We ran r2SCAN+rVV10 on orthorhombic Cu₂GeTe₃ (copper germanium telluride) (Fdd2) and found that its plasma frequency is 0.79 eV, its rms Fermi velocity is 2.82 ×10⁵ m/s, its resistivity times mean free path is 233 ×10⁻¹⁶ Ω m², its lowest plasma frequency is 0.55 eV, its highest plasma frequency is 1.00 eV and its resistivity times mean free path along best axis is 155 ×10⁻¹⁶ Ω m².
When orthorhombic InAg₂Mg₆ (Immm) is calculated with DFT (r2SCAN), the plasma frequency is 4.80 eV, the rms Fermi velocity is 7.87 ×10⁵ m/s, the resistivity times mean free path is 17.8 ×10⁻¹⁶ Ω m², the lowest plasma frequency is 4.56 eV, the highest plasma frequency is 5.09 eV and the resistivity times mean free path along best axis is 16.0 ×10⁻¹⁶ Ω m².
When cubic Mn₂Nb (Fd3̄m) is calculated with DFT (r2SCAN), the plasma frequency is 1.69 eV, the rms Fermi velocity is 1.25 ×10⁵ m/s and the resistivity times mean free path is 26.5 ×10⁻¹⁶ Ω m².
When trigonal FeMn₈Nb₃ (P3m1) is calculated with DFT (r2SCAN), the plasma frequency is 1.05 eV, the rms Fermi velocity is 1.01 ×10⁵ m/s, the resistivity times mean free path is 50.4 ×10⁻¹⁶ Ω m², the lowest plasma frequency is 0.96 eV, the highest plasma frequency is 1.10 eV and the resistivity times mean free path along best axis is 46.7 ×10⁻¹⁶ Ω m².
When tetragonal Ca₄Sr₂Sb₃F₂ (I4/mmm) is calculated with r2SCAN+rVV10, the plasma frequency is 1.81 eV, the rms Fermi velocity is 2.75 ×10⁵ m/s, the resistivity times mean free path is 44.3 ×10⁻¹⁶ Ω m², the lowest plasma frequency is 0.69 eV, the highest plasma frequency is 2.17 eV and the resistivity times mean free path along best axis is 32.0 ×10⁻¹⁶ Ω m².
We ran DFT (r2SCAN) on triclinic SnIn₆Ag (P1̄) and found that its plasma frequency is 5.90 eV, its rms Fermi velocity is 9.47 ×10⁵ m/s, its resistivity times mean free path is 14.2 ×10⁻¹⁶ Ω m², its lowest plasma frequency is 5.56 eV, its highest plasma frequency is 6.29 eV and its resistivity times mean free path along best axis is 12.7 ×10⁻¹⁶ Ω m².
When Ca2NiAuN (P4/mmm) is calculated with DFT (r2SCAN), the plasma frequency is 3.56 eV, the rms Fermi velocity is 4.96 ×10⁵ m/s, the resistivity times mean free path is 20.5 ×10⁻¹⁶ Ω m², the lowest plasma frequency is 2.68 eV, the highest plasma frequency is 4.86 eV and the resistivity times mean free path along best axis is 12.2 ×10⁻¹⁶ Ω m².
When YIrCu (Imma) is calculated with DFT (r2SCAN), the plasma frequency is 3.83 eV, the rms Fermi velocity is 4.50 ×10⁵ m/s, the resistivity times mean free path is 15.7 ×10⁻¹⁶ Ω m², the lowest plasma frequency is 3.64 eV, the highest plasma frequency is 4.04 eV and the resistivity times mean free path along best axis is 14.0 ×10⁻¹⁶ Ω m².
When tetragonal Ru₂MoMg (P4/mmm) is calculated with DFT (r2SCAN), the plasma frequency is 4.39 eV, the rms Fermi velocity is 4.59 ×10⁵ m/s, the resistivity times mean free path is 13.8 ×10⁻¹⁶ Ω m², the lowest plasma frequency is 2.83 eV, the highest plasma frequency is 4.99 eV and the resistivity times mean free path along best axis is 10.7 ×10⁻¹⁶ Ω m².
We ran DFT (r2SCAN) on LaIrB (Cmce) and found that its plasma frequency is 2.58 eV, its rms Fermi velocity is 3.32 ×10⁵ m/s, its resistivity times mean free path is 25.6 ×10⁻¹⁶ Ω m², its lowest plasma frequency is 2.43 eV, its highest plasma frequency is 2.80 eV and its resistivity times mean free path along best axis is 21.9 ×10⁻¹⁶ Ω m².
We ran DFT (r2SCAN) on orthorhombic Al₂Mn (Cmcm) and found that its plasma frequency is 3.45 eV, its rms Fermi velocity is 4.13 ×10⁵ m/s, its resistivity times mean free path is 18.4 ×10⁻¹⁶ Ω m², its lowest plasma frequency is 2.16 eV, its highest plasma frequency is 4.18 eV and its resistivity times mean free path along best axis is 13.6 ×10⁻¹⁶ Ω m².
We ran DFT (r2SCAN) on rhombohedral In₂Mg₁₅Ba₂ (R3̄m) and found that its plasma frequency is 2.92 eV, its rms Fermi velocity is 5.19 ×10⁵ m/s, its resistivity times mean free path is 32.3 ×10⁻¹⁶ Ω m², its lowest plasma frequency is 2.74 eV, its highest plasma frequency is 3.26 eV and its resistivity times mean free path along best axis is 27.1 ×10⁻¹⁶ Ω m².
We ran DFT (r2SCAN) on tetragonal Rh₂ScGe (I4/mmm) and found that its plasma frequency is 4.97 eV, its rms Fermi velocity is 7.48 ×10⁵ m/s, its resistivity times mean free path is 15.2 ×10⁻¹⁶ Ω m², its lowest plasma frequency is 2.26 eV, its highest plasma frequency is 8.00 eV and its resistivity times mean free path along best axis is 5.99 ×10⁻¹⁶ Ω m².
We ran DFT (r2SCAN) on TbPdAl (Pnma) and found that its plasma frequency is 3.47 eV, its rms Fermi velocity is 4.55 ×10⁵ m/s, its resistivity times mean free path is 20.3 ×10⁻¹⁶ Ω m², its lowest plasma frequency is 2.78 eV, its highest plasma frequency is 3.97 eV and its resistivity times mean free path along best axis is 16.8 ×10⁻¹⁶ Ω m².
We ran DFT (r2SCAN) on HfTiPdAg (P4mm) and found that its plasma frequency is 3.46 eV, its rms Fermi velocity is 3.88 ×10⁵ m/s, its resistivity times mean free path is 17.6 ×10⁻¹⁶ Ω m², its lowest plasma frequency is 3.01 eV, its highest plasma frequency is 3.67 eV and its resistivity times mean free path along best axis is 16.5 ×10⁻¹⁶ Ω m².
We ran DFT (r2SCAN) on rhombohedral AlV₈Hf₃ (R3m) and found that its plasma frequency is 2.33 eV, its rms Fermi velocity is 1.77 ×10⁵ m/s, its resistivity times mean free path is 18.4 ×10⁻¹⁶ Ω m², its lowest plasma frequency is 2.18 eV, its highest plasma frequency is 2.41 eV and its resistivity times mean free path along best axis is 17.3 ×10⁻¹⁶ Ω m².
When tetragonal InPd₅Ni₂La₂ (P4/mbm) is calculated with DFT (r2SCAN), the plasma frequency is 2.41 eV, the rms Fermi velocity is 3.04 ×10⁵ m/s, the resistivity times mean free path is 29.7 ×10⁻¹⁶ Ω m², the lowest plasma frequency is 1.82 eV, the highest plasma frequency is 3.29 eV and the resistivity times mean free path along best axis is 17.1 ×10⁻¹⁶ Ω m².
We ran DFT (r2SCAN) on Sr2Pt4Ga3P (P-4m2) and found that its plasma frequency is 4.39 eV, its rms Fermi velocity is 5.97 ×10⁵ m/s, its resistivity times mean free path is 16.5 ×10⁻¹⁶ Ω m², its lowest plasma frequency is 2.62 eV, its highest plasma frequency is 5.04 eV and its resistivity times mean free path along best axis is 12.7 ×10⁻¹⁶ Ω m².
We ran DFT (r2SCAN) on Sc6ZrIn (P4/mmm) and found that its plasma frequency is 1.66 eV, its rms Fermi velocity is 1.70 ×10⁵ m/s, its resistivity times mean free path is 32.0 ×10⁻¹⁶ Ω m², its lowest plasma frequency is 1.60 eV, its highest plasma frequency is 1.69 eV and its resistivity times mean free path along best axis is 31.0 ×10⁻¹⁶ Ω m².
When Ca2YHfSb4 (P2/m) is calculated with r2SCAN+rVV10, the plasma frequency is 2.87 eV, the rms Fermi velocity is 5.70 ×10⁵ m/s, the resistivity times mean free path is 36.1 ×10⁻¹⁶ Ω m², the lowest plasma frequency is 2.25 eV, the highest plasma frequency is 3.14 eV and the resistivity times mean free path along best axis is 29.6 ×10⁻¹⁶ Ω m².
We ran DFT (r2SCAN) on hexagonal AlCuYb (P6̄2m) and found that its plasma frequency is 3.54 eV, its rms Fermi velocity is 2.99 ×10⁵ m/s, its resistivity times mean free path is 13.0 ×10⁻¹⁶ Ω m², its lowest plasma frequency is 3.16 eV, its highest plasma frequency is 4.19 eV and its resistivity times mean free path along best axis is 9.79 ×10⁻¹⁶ Ω m².
We ran DFT (r2SCAN) on orthorhombic Mg₂Ca₁₀Sr (Fmmm) and found that its plasma frequency is 3.11 eV, its rms Fermi velocity is 3.68 ×10⁵ m/s, its resistivity times mean free path is 20.6 ×10⁻¹⁶ Ω m², its lowest plasma frequency is 2.79 eV, its highest plasma frequency is 3.54 eV and its resistivity times mean free path along best axis is 17.0 ×10⁻¹⁶ Ω m².
When hexagonal Ag₃Pd₂La (P6/mmm) is calculated with DFT (r2SCAN), the plasma frequency is 3.82 eV, the rms Fermi velocity is 6.33 ×10⁵ m/s, the resistivity times mean free path is 23.2 ×10⁻¹⁶ Ω m², the lowest plasma frequency is 3.22 eV, the highest plasma frequency is 4.80 eV and the resistivity times mean free path along best axis is 16.0 ×10⁻¹⁶ Ω m².
We ran DFT (r2SCAN) on tetragonal Ga₄MgLa₅ (P4/mmm) and found that its plasma frequency is 2.70 eV, its rms Fermi velocity is 3.35 ×10⁵ m/s, its resistivity times mean free path is 27.9 ×10⁻¹⁶ Ω m², its lowest plasma frequency is 2.14 eV, its highest plasma frequency is 2.93 eV and its resistivity times mean free path along best axis is 25.2 ×10⁻¹⁶ Ω m².